First-principles data

Compound	Space group	Functional	Volume [Å³ per atom]
rhombohedral YHfAs2	R-3m, No. 166	DFT (r2SCAN)	21.9
monoclinic Ba(N3)2	P2_1/m, No. 11	DFT (r2SCAN)	16.2